PBE+D3(BJ) predicts that In2Ga3AlSb6 (P3m1) has a formation energy from the elements of -0.07 eV/atom.

rSCAN gives PdZnAl (F$\bar{4}$3m, cubic) a formation energy from the elements of -0.43 eV/atom.

DFT-PBE gives NbCoAs (Pnma) a formation energy from the elements of -0.52 eV/atom.

vdW-DF-C09 gives SnGeBi$_{4}$S$_{8}$ (C2/m, monoclinic) a formation energy from the elements of -0.63 eV/atom.

DFT (LDA) gives K$_{2}$TeCl$_{3}$Br$_{3}$ (R3m, rhombohedral) (remark: doubtful: it includes the strain energy of another functional's geometry) a formation energy from the elements of -1.35 eV/atom.

DFT (LDA) gives Pt4S3Se3Te2 (Pm) (remark: doubtful: it includes the strain energy of another functional's geometry) a formation energy from the elements of -0.43 eV/atom.

PET-OMAD-S (machine-learned potential) gives AuInSn$_{2}$ (P$\bar{3}$m1, trigonal) a formation energy from the elements of -0.08 eV/atom.

DFT-PBE gives TiGe2 (I4/mmm) a formation energy from the elements of -0.25 eV/atom.

DFT-r2SCAN predicts that BiRuFe$_{2}$O$_{6}$ (R3, rhombohedral) (remark: doubtful: it includes the strain energy of another functional's geometry) has a formation energy from the elements of -1.29 eV/atom.

PET-OMat-S+D3(BJ) (machine-learned potential) predicts that rock-salt silver bromide (Fm$\bar{3}$m, cubic) has a formation energy from the elements of -0.49 eV/atom. Experimentally, it has a formation enthalpy of -100.4 kJ/mol (bromargyrite, 298 K).

DFT-PBE gives perovskite barium stannate (started as Pm-3m) (remark: doubtful: it includes the strain energy of another functional's geometry) a formation energy from the elements of -2.11 eV/atom.

PBEsol+SOC gives TiMoN$_{2}$ (P$\bar{3}$m1, trigonal) a formation energy from the elements of -1.20 eV/atom.

DFT-PBE gives Sn$_{3}$Ge$_{3}$Si$_{4}$ (Imm2, orthorhombic) a formation energy from the elements of 0.12 eV/atom.

DFT-PBE gives Al2MoO6 (P42/mnm) a formation energy from the elements of -2.46 eV/atom.

DFT-PBEsol predicts that tetragonal BaFe2As2 (I4/mmm) (remark: doubtful: it includes the strain energy of another functional's geometry) has a formation energy from the elements of -0.58 eV/atom.

PBE+D3(BJ) predicts that Mo2Nb2S7Se (P3m1) has a formation energy from the elements of -1.04 eV/atom.